Simulation summary

| compound | space group | case | method | remark | result |
|---|---|---|---|---|---|
| CCHCH2CHCCHCH2CO* + O* → CCHCH2CHCCCH2CO* + OH* on Ir(111) | - | - | rev-vdW-DF2 | this method missed its lab check; the barrier may be too low, as DFT didn't follow the whole path | Ea relative to separately adsorbed reactants 1.37 eV |
| Si_Cu defect 4.1 Å below the Cu(111) surface | - | - | RPBE on rescaled rev-vdW-DF2 geometries | the same calculation in rev-vdW-DF2 missed its lab check on pure metals | E_f(Si_Cu) with respect to solid Si and Cu -0.23 eV |
| vicinal 4H-SiC(000-1) surface with bilayer steps and H termination | - | reaction CH3(g) + H* → CH4(g) (abstraction by a radical) at a surface Si atom at a step's edge, 2.62 nm² cell | r2SCAN+rVV10 | not checked against measurements | reactant adsorption energy (negative if bound) -0.12 eV; reaction energy with both reactants and products at infinite separation -0.78 eV; energy change from separated reactants to products still adsorbed on the surface -0.93 eV; desorption energy of the gaseous product 0.14 eV |
| O interstitial in amorphous In-Ga-Zn-O (In:Ga:Zn = 5:1:6) | - | charge -2, as an oxide ion, with O bonded to Zn at 1.98 Å, Zn at 2.07 Å, In at 2.17 Å, In at 2.29 Å | r²SCAN | a learned potential made the glass; in a larger cell the conduction band may take its electrons | highest local vibrational mode frequency of the defect (harmonic, frozen host) 483 cm^-1; Bader partial charge on that oxygen -1.27 e |
| zinc-blende SiGe | F-43m, No. 216 | nitrogen on the silicon site (N_Si), an ordered alloy, charge 0, spin 1/2, about Td symmetry, nucleus: Ge with 1 N at 2.13 Å and 3 Si at 2.44 Å, with the most spin, mean of 4 alike | DD-PBE0 on HSE06 geometries | the isotropic part lacks core polarization | isotropic ⁷³Ge hyperfine constant -35.3 MHz; uniaxial part (A∥ − A_iso)/2 of the Ge-73 hyperfine tensor -3.33 MHz |
| the aqueous cleavage of the Si-O bond of Si(CH3)3-OSiH3 (a cluster model of a low-k organosilicate) by water (helped by NH3) | - | 3 further explicit waters, etchant at 1 mol/L, direct path with no adduct | r2SCAN-D4/SMD//B3LYP-D4 | this method missed its lab check | overall free-energy barrier ΔG‡ (25 °C, largest climb from the reactants or any earlier minimum) 88.1 kJ mol⁻¹; lg(k/s⁻¹) per bond from Eyring theory at 25 °C and c(etchant) = 1 mol/L -2.6 |
| Si(001)-2x1:H | - | reaction Si3H8(g) + H* → SiH3* + Si2H6(g) (exchange with a surface group; the molecule's Si atom gives one of its own H atoms to the leaving group, and takes the surface's) at a surface Si atom, 2.36 nm² cell | rev-vdW-DF2//r2SCAN+rVV10 | not checked against measurements | reactant adsorption energy (negative if bound) -0.45 eV; reaction energy with both reactants and products at infinite separation -0.26 eV; energy change from separated reactants to products still adsorbed on the surface -0.53 eV; desorption energy of the gaseous product 0.27 eV |
| the gas-phase dissociative ionization e⁻ + SiMe3(iBu) → SiMe3 + iBu⁺ (rearranged) + 2 e⁻ | - | - | B2GP-PLYP-D3(BJ)//ωB97X-D3(BJ) | not checked against measurements | thermochemical threshold at 0 K 10.18 eV |